Simulation summary

We ran r2SCAN+rVV10 on Cs adsorbed on free-standing single-layer 2H-WSe₂ (remark: a shallow level, mostly set by the cell's size; depends on the cell's size; such values missed their lab check) and found that its trap level Et − Ev (1+/0) is 1.36 eV, its trap depth Ec − Et (1+/0) is 0.35 eV and its ε(+1/0) − E_vac is -3.99 eV.
When a phosphorus-on-lead substitution (P_Pb) in rock-salt PbSe (chemical potentials referenced to the elemental phases) is calculated with r2SCAN+rVV10 with HSE06 band edges (remark: not checked against measurements), the formation energy for EF in the middle of the band gap is 2.26 eV and the lowest-formation-energy charge state at midgap is 1 e.
We ran r²SCAN on a Ga atom (bonded to 5 O at 1.85 to 1.97 Å) in amorphous Ga-Zn oxide (Ga:Zn = 2:1) (defect-free, quenched sample 8) (remark: such values missed their lab check; a learned potential made the glass) and found that its ⁷¹Ga NMR quadrupolar coupling parameter C_Q is -11.5 MHz and its asymmetry ηQ of the quadrupole coupling tensor is 0.58.
We ran r2SCAN+rVV10//rev-vdW-DF2 on the reaction Ni(acac)2* → Ni(acac)* + acac* on Al-terminated NiAl(100) (acac: acetylacetonate) (remark: this method puts whole depositions too far uphill) and found that its surface reaction energy ΔE, each adsorbate in its own cell is -0.60 eV.
We ran RPBE on r2SCAN geometries on silver diffusing by the vacancy mechanism in orthorhombic TiSi (Pnma, no. 62) (on the Ti site, paired with a V_Ti, axes b < c < a) (remark: not checked against measurements) and found that its vacancy–solute binding energy, positive for attraction is 0.34 eV.
When Ru-site Ge in amorphous Ru₃₇Ta₃₇N₂₆ (mean value over the sites sampled) is calculated with r²SCAN (remark: not checked against measurements; a learned potential made the glass; some hops differ from the host atom's; only 1 site gave a value; sites were chosen for an easy hop of the host's atom), the energy gained on bringing a Ru vacancy from far away to a neighbouring site is -0.17 eV.
We ran HSE06 on Zr on C's site in C (Fd-3m) (charge +1, spin 1/2, about Cs symmetry, nucleus: C with 3 C at 1.46 to 1.53 Å and 1 Zr at 1.90 Å, with the most spin, mean of 2 alike) and found that its ¹³C hyperfine tensor eigenvalue with the smallest absolute value is 3.77 MHz, its intermediate-magnitude principal value of the ¹³C hyperfine tensor is 4.08 MHz, its ¹³C hyperfine tensor eigenvalue with the largest absolute value is 102 MHz and its core spin-polarisation contribution to the ¹³C Fermi contact term is -38.4 MHz.
When a free-standing 0.78 nm diameter [001] nanowire of TiSi2 (Cmcm) (12 atoms per repeat, as Ti4Si8) is calculated with PBEsol on rescaled r2SCAN geometries (remark: this method missed its lab check on elements' work functions), the work function is 4.05 eV.
We ran RPBE//rev-vdW-DF2 on atomic Cl adsorbed on Si-terminated TaSi2(10-12) precovered with 5.2 Cl per nm² (1.53 nm² cell) (remark: the same calculation in rev-vdW-DF2 missed its lab check on clean surfaces) and found that its Ead (negative = bound) is -3.20 eV and its change in adsorption energy relative to the clean surface (positive = weaker binding) is -0.09 eV.
When the removal of one surface atom as Rh(g) on initially clean Rh(111) after adsorption of 4.0 S atoms per nm² (0.75 nm² surface cell) is calculated with rev-vdW-DF2//r2SCAN+rVV10 (remark: not checked against measurements; an upper bound; r2SCAN+rVV10's magnetism here may be an artefact), the E_removal (easiest site found, any ligands from the surface) is 7.70 eV.
When the reaction O-Zr(NEtMe)3* + O3 → O-Zr(NEtMe)2(NMeCHMe-OOOH)* (oxidant's insertion; following O-H* + Zr(NEtMe)4 → O-Zr(NEtMe)3* + HNEtMe; the grafted Zr is bonded to one O and one OH of the surface) on alpha-cristobalite SiO₂ (101) surface, single silanol coverage 4.9 /nm² (1.63 nm² surface cell) is calculated with r2SCAN+rVV10, the bond distance of the new C-O bond in the product state is 1.59 Å and the bond distance of the new H-O bond in the product state is 0.97 Å.
When Ti on Al's site in zinc-blende AlAs (F-43m) (in its lowest form at each charge) is calculated with r²SCAN (remark: not checked against measurements), the relaxation volume of the defect with charge 0 is 5.6 Å3, the minimum dE_f/dε over defect orientations for biaxial tensile strain in the (001) plane, charge state 0 is -37 meV/%, the biaxial strain coefficient of the defect formation energy ((001) plane, tensile positive), highest value over all orientations, charge state 0 is -9 meV/%, the minimum ∂E_form/∂ε over orientations, uniaxial tension along [110] with lateral relaxation, charge state 0 is -18 meV/% and the strain derivative of the defect formation energy for uniaxial stress along [110] (tensile strain positive), charge state 0, maximum over defect orientations is -4 meV/%.
When (100) cleavage through a layer of substitutional Ru on Mo sites in cubic Mo (Im3̄m, no. 229) (2.52 Ru atoms/nm² (1 per 4 primitive surface cells), charge-neutral supercell, cleaved between atomic layers 1.58 Å apart, Ru on the relaxed cleavage surface) is calculated with r²SCAN (remark: r2SCAN probably overstates the clean faces' magnetism), the net Bader charge of ruthenium is -0.74 e, the d_min(Ru-Mo) is 2.565 Å and the Ru height above the topmost host atom is -0.09 Å.
When an ordered monolayer of the phosphonic acid C18H39O3P (R-PO(OH)2 → RPO3H* + ½ H2, R = octadecyl) on bare ZrN(100) (3.82 molecules per nm², 2 per cell) is calculated with rev-vdW-DF2, the total number of gauche linkages in the tails is 0 per cell, the average number of molecule–surface bonds is 2 per molecule and the average O–Zr bond length (molecule–surface) is 2.21 Å.
We ran r2SCAN+rVV10//rev-vdW-DF2 on the reaction 5 Ti(C6H6)2(g) + 3 SiH3N(CH3)2(g) → Ti5Si3(s) + 10 C6H6(g) + 3 CH3NCH2(g) + 6 H2(g) (remark: this method missed its lab check, putting depositions too far uphill) and found that its electronic energy of reaction is -1.16 eV, its reaction free energy ΔG(T = 200 °C, pi = 1 bar for each gas) is -8.47 eV, its reaction free energy ΔG(T = 300 °C, pi = 1 bar for each gas) is -9.86 eV and its reaction free energy ΔG(T = 400 °C, pi = 1 bar for each gas) is -11.26 eV.
We ran binary-encounter-Bethe (BEB) theory on G0W0 levels//ωB97X-D3(BJ) on gaseous GeMe(OMe)2 (name: dimethoxo(methyl)germanium) (remark: not checked against measurements) and found that its 70 eV total electron ionisation (EI) cross-section is 16.4 Å², its 100 eV total electron ionisation (EI) cross-section is 16.1 Å², its 200 eV total electron ionisation (EI) cross-section is 12.9 Å², its 500 eV total electron ionisation (EI) cross-section is 7.60 Å² and its 1000 eV total electron ionisation (EI) cross-section is 4.62 Å².
When S at a vacancy trap on the Ni sublattice of orthorhombic Ni₂Si (Pnma, no. 62) (energetically most favorable Ni site, S adjacent to 8 Ni, one Si atom leaving its site to form the antisite Si_Ni) is calculated with r2SCAN+rVV10 on rescaled r2SCAN geometries (remark: not checked against measurements; the small cell strains the interstitial, raising its energy; includes the vacancy's move to another kind of site), the binding energy of interstitial sulfur to the vacancy excluding ZPE (positive for attraction) is 2.52 eV and the Eb(S–vacancy) for interstitial S (positive = bound, incl. r²SCAN ZPE) is 2.53 eV.
We ran HSE06 on the selenium-zinc pair (Se_Si–Zn_Si) in diamond cubic Si (charge +1, spin 1/2, about Cs symmetry, nucleus: Zn with 3 Si at 2.33 to 2.40 Å and 1 Se at 2.62 Å, part of the defect, 2.4 Å from the atom with the most spin) (remark: probably depends on the cell's size; the isotropic part lacks core polarization) and found that its ⁶⁷Zn HFC tensor eigenvalue of least magnitude is -2.00 MHz, its ⁶⁷Zn principal hyperfine coupling constant (intermediate in magnitude) is -31.5 MHz and its largest-magnitude principal value of the ⁶⁷Zn hyperfine tensor is -34.4 MHz.
When a surface O atom (bonded to 3 Zn, and to Al of the adsorbate; 0.1 Å above the adsorbate-free surface's top heavy atom; O-Zn 1.94 to 2.08 Å, O-adsorbate Al 1.88 Å) beside the adsorbed product of the step AlMe2(OiPr) → AlMe(OiPr)* + Me* on ZnO(101̄0) (wurtzite, clean surface) (adsorbed at a surface density of 0.75 × 10¹⁴ per cm²) is calculated with HSE06 ΔSCF on r2SCAN+rVV10 geometries (remark: its lab check passed, but had no case like this; the product may have lower forms), the EB(O 1s) (adsorbate-free surface E_vac = 0, calibrated to one experimental line) is 536.00 eV and the O 1s binding energy shift relative to the substrate peak is 0.63 eV.
We ran RPBE//r2SCAN+rVV10 on the etch step (*N)2(*NH)Si(OH) + H2O(g) + H2O(g) → (*N)2Si(OH)2···*NH2 + H2O(g) (H2O adding across the Si-N back bond (to *NH), with a second H2O as the proton's relay) on NH₂/NH-terminated a-Si₃N₄ (4.3 NH₂ nm⁻², 4.3 NH nm⁻²) (reacting Si (pre-reaction bonds Si–O 1.64, Si–N 1.71/1.79/1.86 Å), 1.16 nm² slab cell) (remark: r2SCAN+rVV10 missed its lab check on barriers; a lower path may exist; its edge-sharing tetrahedra may be unusually reactive; one patch of a glass that a learned potential made; one site of one small amorphous model; other bonds change too; the surface is metastable, as it has a lower form) and found that its intrinsic activation barrier (referenced to the adsorbed reactants) is 1.86 eV, its ΔETS vs. isolated reactants is 1.33 eV and its Ea,rev (from adsorbed products) is 3.64 eV.
When a surface Cu atom (bonded to H and O; 0.9 Å below the adsorbate-free surface's top heavy atom) beside reacted SiH2(NEt2)2 (split into C8H21N2Si (on Cu and O) and H (on Cu)) on clean (111)-oriented Cu₂O surface (adsorbed at a surface density of 0.81 × 10¹⁴ per cm²) is calculated with r2SCAN on r2SCAN+rVV10 geometries (remark: another termination may be more stable; the surface is metastable, as it has a lower form; includes a rearrangement of the slab; other products may be lower), the initial-state Bader charge of Cu (no core hole) is 0.36 e and the atoms-in-molecules (AIM) charge on Cu with the core vacancy present and its charge counted is 0.88 e.
We ran LAK on r2SCAN geometries on a Zn atom (bonded to 4 O; 3.66 Å from the defect) at an O vacancy with one H 2.8 Å away (charge -1; as H on metal; the missing O was bonded to 3 Ga; the metals nearest to the vacant site are Ga at 1.5 Å, Ga at 1.6 Å, Ga at 2.5 Å, Zn at 3.3 Å and Zn at 3.7 Å) in amorphous GaZnO_x (Ga/Zn = 1/2) (remark: such values missed their lab check; a learned potential made the glass; metals trap two of the electrons, and in HSE06 such forms are almost never as stable as charge +1) and found that its ⁶⁷Zn NMR quadrupolar coupling parameter C_Q is 26.7 MHz.
When aluminum occupying ruthenium sites at a Σ7 (321)/[1̄11] symmetrical tilt boundary in RuAl with the CsCl structure (1.0 solute atoms/nm²) is calculated with PBEsol (remark: not checked against measurements), the minimum E_seg with respect to an equivalent bulk RuAl site (negative if bound) is -0.52 eV.
When a kink in a close-packed, triangular-microfaceted step of type B bounding the (111) terrace of cubic Al (Fm3̄m, no. 225) (from the unreconstructed (17 19 9) vicinal surface, kink spacing 12.8 Å, terrace width 8.2 Å) is calculated with RPBE on rescaled PBEsol geometries (remark: the same calculation in r2SCAN+rVV10 missed its lab check; not converged with the slab's thickness or the k-mesh), the E_kink is 43 meV, the average thermal kink spacing estimated at 25 °C for non-interacting kinks is 1.0 nm, the average thermal kink spacing estimated at 200 °C for non-interacting kinks is 0.69 nm and the average thermal kink spacing estimated at 400 °C for non-interacting kinks is 0.58 nm.
We ran harmonic transition-state theory on optB88-vdW//rev-vdW-DF2 on the reaction Hf(CH3)Cp2* → HfCp2* + CH3* on Hf/N-terminated HfN(100) (remark: the same calculation in rev-vdW-DF2 missed its lab check on barriers; the saddle has no imaginary mode on a rigid slab) and found that its log10(k1/s⁻¹), forward step, T = 200 °C is 8.8, its log10(k1/s⁻¹), forward step, T = 300 °C is 9.5, its log10(k1/s⁻¹), forward step, T = 400 °C is 10.0 and its 300 °C reverse rate constant per site at unit coverages, log10(k/s⁻¹) is 5.5.
When the gas-phase dissociation MgCp(NEt2)⁺ → Mg(NEt2) + Cp⁺ is calculated with ωB97M-V//ωB97X-D3(BJ) (remark: not checked against measurements), the dissociation energy D_0 is 5.28 eV.
We ran r²SCAN on interstitial Al in 4H-SiC (P63mc) (4H polytype, charge +1) and found that its shortest Al–C interatomic distance is 1.84 Å, its bond-stretching force constant k between Al and its nearest C neighbor is 16.9 eV/Å², its distance between Al and its 2nd closest neighboring C atom is 1.87 Å, its k_stretch(Al–C) for the 2nd closest C atom to Al is 14.2 eV/Å², its 3rd to 4th shortest Al–C interatomic distance is 1.97 Å and its k_stretch(Al–C) for the 3rd–4th nearest C is 7.1 eV/Å².
When mode I cleavage on (110) in tetragonal VAl₃ (I4/mmm, no. 139) (D0₂₂ structure, non-symmetric cleavage between layers 1.32 Å apart (Al termination vs V,Al termination)) is calculated with r²SCAN (remark: r2SCAN probably overstates the clean faces' magnetism), the unrelaxed E_sep (opening δ = 0.15 Å) is 0.129 J m-2, the unrelaxed E_sep (opening δ = 0.3 Å) is 0.445 J m-2, the unrelaxed E_sep (opening δ = 0.45 Å) is 0.864 J m-2, the unrelaxed E_sep (opening δ = 0.6 Å) is 1.307 J m-2, the unrelaxed E_sep (opening δ = 0.8 Å) is 1.837 J m-2 and the unrelaxed E_sep (opening δ = 1.05 Å) is 2.404 J m-2.
When P_B at the B core of the 30° Shockley partial dislocation in cubic BP (F4̄3m, no. 216) (Burgers vector 1/6⟨112⟩, line along ⟨110⟩, glide plane (111), core structure: glide set, with its core atoms paired along the line, one defect per 12.8 Å of line) is calculated with r²SCAN (remark: this method missed its lab check in Si), the binding energy to the dislocation in charge state 0 (positive = attractive) is 1.49 eV.
We ran r2SCAN ΔSCF on a Ga atom (with a share of the trapped electrons; neighbours O at 1.85, 1.90 and 1.92 Å; nearest metal Ga at 3.06 Å; 1.7 Å from the defect) at an O vacancy (charge 0; the missing O was bonded to 2 In and 2 Ga; nearest metals Ga at 1.7 Å, In at 2.3 Å, Ga at 2.4 Å, In at 2.5 Å and Ga at 3.5 Å) in amorphous InGaO_x (In/Ga = 3/1) (remark: not checked against measurements; a learned potential made the glass; the structure isn't a minimum in HSE06; it may ionize in a larger cell) and found that its Ga 2p XPS binding energy shift vs. the mean over Ga atoms in the defect-free film is -1.22 eV.
When the silver interstitial (Agᵢ) in α-Al₂O₃ (R3̄c, no. 167) (charge +1, atom: Al with 6 O at 1.82 to 2.08 Å and 1 Ag at 2.25 Å, 2.3 Å from the defect) is calculated with PBEsol ΔSCF on r2SCAN geometries (remark: such values missed their lab check, which had only other elements; metastable, as the same atoms form a lower defect), the Al 2p XPS chemical shift relative to the defect-free host is 0.59 eV.
When a Ga atom (bonded to 4 O; to 5 O without the defect; 2.04 Å from the defect) at an O vacancy holding one H (charge +1; as H on metal; the missing O was bonded to 1 In and 2 Ga; nearest metals Ga at 2.0 Å, In at 2.1 Å, Ga at 2.2 Å, Ga at 3.1 Å and In at 3.6 Å) in amorphous indium gallium zinc oxide with an atomic ratio of In:Ga:Zn = 1:4:1 is calculated with r²SCAN (remark: such values missed their lab check; a learned potential made the glass), the ⁷¹Ga NMR quadrupolar coupling parameter C_Q is -24.0 MHz and the asymmetry ηQ of the quadrupole coupling tensor is 0.10.